Calculated properties

crystal; symmetry; theory; computed band gap [eV]
V2B; I4/mcm; HSE06; 0.00